DFT results

With r²SCAN, we obtain for Nb5Si3 in I4/mcm (-2.4% biaxial strain in the (110) plane) a N(E) within ~0.4 eV of EF of 0.388 states/eV per atom, a strain energy of 25.02 meV atom⁻¹ and an average in-plane stress (σxx + σyy)/2 (tensile > 0) of -10.79 GPa. With optB88-vdW+U+SOC, we obtain for rhombohedral EuCu2Al in R-3m a magnetic moment per atom of 1.80 μ_B/atom.